* CuSiF$_6$ (P-31c, no. 163): DFT (r2SCAN) ΔH$_f$ -2.75 eV per atom
* ScInTe$_3$ (Cmc2$_1$, no. 36): r2SCAN+rVV10 calculated electronic band gap 0.80 eV
* VAl$_{12}$ (Im-3, no. 204): DFT (PBEsol) volume 16.4 Å^3/atom
* La$_4$RhLi$_2$In (R-3m, no. 166): MACE-MPA-0 (machine-learned potential) ΔH$_f$ -0.32 eV per atom